First-principles data

formula & case & functional & remark & result \\
\hline
monoclinic HfO$_{2}$(-111) hydroxylated to 2.3 bridged and 2.3 terminal OH groups/nm² & surface O atom (bonded to 3 Hf, and to Hf of the adsorbate; 1.3 Å below the adsorbate-free surface's top heavy atom) beside the adsorbed product of the step O-H* + Hf(NEtMe)4 → O-Hf(NEtMe)3* + HNEtMe, coverage 0.76 per nm² & HSE06 ΔSCF on r2SCAN+rVV10 geometries & its lab check passed, but had no case like this; the product may have lower forms & core-level O 1s binding energy (from the vacuum level of the adsorbate-free surface, calibrated to one measured line) 535.14 eV; core-level O 1s binding-energy shift (relative to the substrate's own line) -0.06 eV \\
clean TiN(100) & O atom (bonded to N, and to Ti of the surface) of intact adsorbed NO, coverage 0.86 per nm² & PBEsol ΔSCF on r2SCAN+rVV10 geometries & its lab check passed, but had no case like this & core-level O 1s binding energy (from the Fermi level, calibrated to one measured line) 531.46 eV \\